First-principles data

Formula; System; Theory; Remark; Energy of the final state relative to the neutral dangling bond alone and H2O in the gas [eV]
a Si dangling bond (backed by three O) near the interface of SiO2 on Si(001) (model 3); 3.6 Å into the amorphous SiO2 from interface 2, total charge 0, reaction: Si• + H2O → Si-OH + H; RPBE; "one path at one site in one model; the bonds that change differ from those named; the products have a lower arrangement; not checked against measurements"; -0.10
Ga DB backed by three N atoms near the interface of SiO2 with the polar faces of Al0.25Ga0.75N; 0.6 Å into the Al0.25Ga0.75N from interface 1, the metal face, (0001), of Al0.25Ga0.75N against SiO2, total charge 0, reaction: among the atoms of Ga• + H2O, a step that breaks Ga-O and O-H and forms Al-O, Ga-H, Ga-O and Ga-O; RPBE; "one path at one site in one model; may include a change elsewhere in the stack; the products have a lower arrangement; not checked against measurements"; 0.91